DFT (r2SCAN) gives a neutral vacant S site in NiCr2S4 in No. 12 (4i, frac. coords. 0.37 0 0.02, μ_S at the S-rich limit) a formation energy before relaxation of 3.11 eV. DFT (r2SCAN) predicts that a neutral vacant Mg site in MgP2O6 (magnesium metaphosphate) in No. 15 (Mg-rich growth conditions, 4c site at fractional coordinates (0.25, 0.25, 0)) has a formation energy before relaxation of 12.16 eV and a ΔM_tot of 2 μ_B. DFT (r2SCAN) gives a neutral vacant O site in La2Cu2O5 in No. 15 (Wyckoff site 8f, x = 0.17, y = 0.28, z = 0.96, O-rich chemical potential) a formation energy before relaxation of 3.28 eV and a ΔM_tot of 0.0 μ_B. DFT (r2SCAN) gives a neutral Ca vacancy in Ca2RuO4 in P21/c (Ca-rich) a formation energy before relaxation of 6.99 eV and a ΔM_tot of 2 μ_B.